DFT results

formula; space group; system; method; conduction-band effective mass [m_0]
C7H3IN4; P2_1; at 1.5 GPa; rVV10; 4.01